At the LAK level, wurtzite MgSe (P63mc) shows a volume of 26.6 Å³ per atom.
At the r²SCAN level, CoPb2As2O8 (C2/m, No. 12) shows a magnetic moment of 0.00 μB per atom.
According to HSE06@PBE, Zn6Te5Se (P31m, No. 157) has a calculated band gap of 1.94 eV.
According to GGA-PBE, SnZrHfO6 (P3m1, No. 156) has a lattice constant a of 3.576 Å, a lattice constant c of 9.074 Å, a density of 8.006 g/cm³, a mean distance to the nearest neighbour of 2.201 Å, a shortest distance from O to its first shell of neighbours of 2.194 Å and a longest distance from O to its first shell of neighbours of 2.588 Å.